According to r²SCAN, Y2Bi2O7 in P21 has an O 2p orbital occupancy per atom of 5.0 and an oxygen 2p band centre (filled states only, valence band top at zero) of -3.40 eV.
According to r2SCAN+rVV10, SrSn3Se4 in Cmmm has a Sn 5s orbital occupancy per atom of 1.9, a DOS-weighted average of E − EF over occupied Sn 5s states of -6.41 eV, a Sn 5p orbital occupancy per atom of 1.7, a Se 4p orbital occupancy per atom of 4.7 and a DOS-weighted average of E − EF over occupied Se 4p states of -3.35 eV.
According to r²SCAN, NaLa4AuO8 in Cmmm has an O 2p orbital occupancy per atom of 4.8 and an oxygen 2p band centre (filled states only, valence band top at zero) of -1.64 eV.
At the r2SCAN+U level, HgCrF5 in C2/c shows a Hg 5d orbital occupancy per atom of 9.9, a mercury 5d band centre (filled states only, valence band top at zero) of -4.53 eV, a Cr 3d orbital occupancy per atom of 3.8, a chromium 3d band centre (filled states only, valence band top at zero) of -2.04 eV, a F 2p orbital occupancy per atom of 5.7 and a fluorine 2p band centre (filled states only, valence band top at zero) of -3.60 eV.
According to r²SCAN, ScTiGa2 in P4/mmm has a Ga 4p orbital occupancy per atom of 2.4 and a DOS-weighted average of E − EF over occupied Ga 4p states of -2.85 eV.
According to r²SCAN, Zr2TiIr9 in P4/mmm has a Zr 4d orbital occupancy per atom of 3.1, a DOS-weighted average of E − EF over occupied Zr 4d states of -3.26 eV, a Ti 3d orbital occupancy per atom of 2.8, a DOS-weighted average of E − EF over occupied Ti 3d states of -2.56 eV, an Ir 5d orbital occupancy per atom of 7.9 and a DOS-weighted average of E − EF over occupied Ir 5d states of -3.11 eV.
According to r2SCAN+rVV10, K2BePo2 in Ibam has a K 3p orbital occupancy per atom of 6.0, a potassium 3p band centre (filled states only, valence band top at zero) of -13.96 eV, a Po 6p orbital occupancy per atom of 4.7 and a polonium 6p band centre (filled states only, valence band top at zero) of -1.32 eV.
At the r²SCAN level, LaY2Au3 in P4/mmm shows an Au 5d orbital occupancy per atom of 9.6 and a DOS-weighted average of E − EF over occupied Au 5d states of -4.99 eV.
According to r2SCAN+rVV10, Tl3Y3TiS8 in R-3m has a Tl 6s orbital occupancy per atom of 1.9, a thallium 6s band centre (filled states only, valence band top at zero) of -4.55 eV, a Tl 6p orbital occupancy per atom of 0.9, an Y 4d orbital occupancy per atom of 1.8, a Ti 3d orbital occupancy per atom of 2.5 and a titanium 3d band centre (filled states only, valence band top at zero) of -3.11 eV.
At the r2SCAN+rVV10 level, C9H12LiNO3 in P-1 shows a H 1s orbital occupancy per atom of 0.7 and a hydrogen 1s band centre (filled states only, valence band top at zero) of -5.75 eV.
At the r²SCAN level, Pt7InB2 in C222 shows a B 2p orbital occupancy per atom of 2.5 and a DOS-weighted average of E − EF over occupied B 2p states of -5.19 eV.
According to r2SCAN+rVV10, VBr3F6 in P-1 has a V 3d orbital occupancy per atom of 2.6, a vanadium 3d band centre (filled states only, valence band top at zero) of -5.47 eV, a Br 4p orbital occupancy per atom of 4.6, a bromine 4p band centre (filled states only, valence band top at zero) of -2.30 eV, a F 2p orbital occupancy per atom of 5.4 and a fluorine 2p band centre (filled states only, valence band top at zero) of -3.80 eV.
At the r2SCAN+rVV10 level, CsRbCdI4 in P21/m shows a Cs 5p orbital occupancy per atom of 6.0, a cesium 5p band centre (filled states only, valence band top at zero) of -7.43 eV, a Rb 4p orbital occupancy per atom of 6.0, a rubidium 4p band centre (filled states only, valence band top at zero) of -9.98 eV, a Cd 4d orbital occupancy per atom of 10 and a cadmium 4d band centre (filled states only, valence band top at zero) of -7.69 eV.
According to r²SCAN, SrMg3Cu in P21/m has a Cu 3d orbital occupancy per atom of 9.9 and a DOS-weighted average of E − EF over occupied Cu 3d states of -2.98 eV.
According to r²SCAN, CaNbVIr2 in I-4m2 has a Nb 4d orbital occupancy per atom of 4.4, a DOS-weighted average of E − EF over occupied Nb 4d states of -3.00 eV, a V 3d orbital occupancy per atom of 3.9, a DOS-weighted average of E − EF over occupied V 3d states of -2.20 eV, an Ir 5d orbital occupancy per atom of 8.0 and a DOS-weighted average of E − EF over occupied Ir 5d states of -3.66 eV.
According to r²SCAN, Zr3Co2Zn in P4/mmm has a Zr 4d orbital occupancy per atom of 3.3, a DOS-weighted average of E − EF over occupied Zr 4d states of -2.02 eV, a Co 3d orbital occupancy per atom of 7.7, a DOS-weighted average of E − EF over occupied Co 3d states of -2.39 eV, a Zn 3d orbital occupancy per atom of 9.9 and a DOS-weighted average of E − EF over occupied Zn 3d states of -7.17 eV.
At the r2SCAN+rVV10 level, C6H7BrO3 in P212121 shows a C 2p orbital occupancy per atom of 2.6, a carbon 2p band centre (filled states only, valence band top at zero) of -4.94 eV, a H 1s orbital occupancy per atom of 0.6, a hydrogen 1s band centre (filled states only, valence band top at zero) of -5.60 eV, an O 2p orbital occupancy per atom of 4.6 and an oxygen 2p band centre (filled states only, valence band top at zero) of -3.60 eV.
According to r²SCAN, ScTaAl2 in P4/mmm has a Sc 3d orbital occupancy per atom of 2.0, a DOS-weighted average of E − EF over occupied Sc 3d states of -1.55 eV, a Ta 5d orbital occupancy per atom of 4.2, a DOS-weighted average of E − EF over occupied Ta 5d states of -2.42 eV, an Al 3p orbital occupancy per atom of 2.3 and a DOS-weighted average of E − EF over occupied Al 3p states of -3.14 eV.
At the r²SCAN level, ZrNbNiSi2 in C2/m shows a Si 3p orbital occupancy per atom of 2.9 and a DOS-weighted average of E − EF over occupied Si 3p states of -3.81 eV.
At the r²SCAN level, BaCu2Sn2 in P4/nmm shows a Sn 5p orbital occupancy per atom of 3.3 and a DOS-weighted average of E − EF over occupied Sn 5p states of -2.38 eV.
According to r2SCAN+U, FrMnAlF6 in Imma has a Mn 3d orbital occupancy per atom of 5.1, a manganese 3d band centre (filled states only, valence band top at zero) of -1.66 eV, an Al 3p orbital occupancy per atom of 0.5, an aluminum 3p band centre (filled states only, valence band top at zero) of -6.27 eV, a F 2p orbital occupancy per atom of 5.7 and a fluorine 2p band centre (filled states only, valence band top at zero) of -4.61 eV.
At the r2SCAN+rVV10 level, Cs2RbGe2Cl7 in C2/m shows a Ge 4p orbital occupancy per atom of 1.6, a Cl 3p orbital occupancy per atom of 5.5 and a chlorine 3p band centre (filled states only, valence band top at zero) of -3.35 eV.
According to r²SCAN, KAuAt4O12 in C2 has an O 2p orbital occupancy per atom of 4.9 and an oxygen 2p band centre (filled states only, valence band top at zero) of -2.34 eV.
At the r2SCAN+U level, BaFe2(P2O7)F2 in Pmmn shows a Ba 5p orbital occupancy per atom of 6.0, a barium 5p band centre (filled states only, valence band top at zero) of -11.70 eV, a Fe 3d orbital occupancy per atom of 6.2, an iron 3d band centre (filled states only, valence band top at zero) of -3.14 eV, a P 3p orbital occupancy per atom of 1.1 and a phosphorus 3p band centre (filled states only, valence band top at zero) of -7.10 eV.
At the r2SCAN+rVV10 level, C20H18I2N2O6Pd in P-1 shows a N 2p orbital occupancy per atom of 2.9, a nitrogen 2p band centre (filled states only, valence band top at zero) of -5.34 eV, a H 1s orbital occupancy per atom of 0.6, a hydrogen 1s band centre (filled states only, valence band top at zero) of -6.02 eV, a Pd 4d orbital occupancy per atom of 8.9 and a palladium 4d band centre (filled states only, valence band top at zero) of -2.65 eV.
According to r2SCAN+rVV10, Th3Bi2N2 in C2/m has a Th 6d orbital occupancy per atom of 2.0, a DOS-weighted average of E − EF over occupied Th 6d states of -3.23 eV, a Th 5f orbital occupancy per atom of 0.6, a DOS-weighted average of E − EF over occupied Th 5f states of -2.37 eV, a Bi 6s orbital occupancy per atom of 1.6 and a DOS-weighted average of E − EF over occupied Bi 6s states of -10.62 eV.
According to r²SCAN, AgSbSe2 in R-3m has an Ag 4d orbital occupancy per atom of 9.9, a DOS-weighted average of E − EF over occupied Ag 4d states of -4.10 eV, a Sb 5s orbital occupancy per atom of 1.9, a DOS-weighted average of E − EF over occupied Sb 5s states of -8.91 eV, a Sb 5p orbital occupancy per atom of 2.4 and a Se 4p orbital occupancy per atom of 4.6.
At the r²SCAN level, AgMgPO4 in I-4 shows an Ag 4d orbital occupancy per atom of 9.9, a silver 4d band centre (filled states only, valence band top at zero) of -1.17 eV, a P 3p orbital occupancy per atom of 1.1, a phosphorus 3p band centre (filled states only, valence band top at zero) of -5.84 eV, an O 2p orbital occupancy per atom of 5.2 and an oxygen 2p band centre (filled states only, valence band top at zero) of -3.62 eV.
According to r²SCAN, W2RhPt in P4/mmm has a W 5d orbital occupancy per atom of 4.9, a DOS-weighted average of E − EF over occupied W 5d states of -3.28 eV, a Rh 4d orbital occupancy per atom of 8.2, a DOS-weighted average of E − EF over occupied Rh 4d states of -3.53 eV, a Pt 5d orbital occupancy per atom of 8.7 and a DOS-weighted average of E − EF over occupied Pt 5d states of -4.75 eV.
At the r²SCAN level, Tb3Os in Pnma shows a Tb 5d orbital occupancy per atom of 2.1, a DOS-weighted average of E − EF over occupied Tb 5d states of -1.80 eV, an Os 5d orbital occupancy per atom of 7.2 and a DOS-weighted average of E − EF over occupied Os 5d states of -2.14 eV.
At the r2SCAN+rVV10 level, C5H4OS3 in P21/c shows a S 3p orbital occupancy per atom of 3.8 and a sulfur 3p band centre (filled states only, valence band top at zero) of -3.92 eV.
According to r²SCAN, Ba2Ru2Si2C in C2/m has a Ba 5p orbital occupancy per atom of 6.0, a DOS-weighted average of E − EF over occupied Ba 5p states of -13.51 eV, a Ru 4d orbital occupancy per atom of 7.4, a DOS-weighted average of E − EF over occupied Ru 4d states of -2.91 eV, a Si 3p orbital occupancy per atom of 3.1 and a DOS-weighted average of E − EF over occupied Si 3p states of -2.56 eV.